Calculated properties

Ru (space group P63/mmc), ordered alloy with Hf on 1 of 16 Ru sites, neutral Ru15Hf cell of symmetry P-6m2 by DFT-r2SCAN (remark: good to about 1 Å³) -> ΔV per Hf atom vs. the undoped host 6.1 Å3